DFT results

trigonal CoBiLiF6 (P-31c, No. 163) by r2SCAN+U → heat of formation -2.6 eV/atom